{"formula": "MoAlGe", "sg": "P3212", "xc": "DFT-r2SCAN", "r2SCAN square-wire resistivity ρ (w = 8 nm, T = 300 K, any SOC correction included) [μΩ cm]": 50.7, "Drude momentum relaxation time of electrons at 300 K in r2SCAN, with any spin-orbit coupling correction included [fs]": 9.7, "ρ_ph(77 K) from Ziman's formula (r2SCAN, with any SOC correction) [μΩ cm]": 7.50, "ħω_p (r2SCAN, incl. any SOC correction) [eV]": 2.78, "phonon-limited TCR at 300 K [% per K]": 0.384, "resistivity anisotropy ρ_max/ρ_min (r2SCAN, with any spin-orbit correction)": 2.21}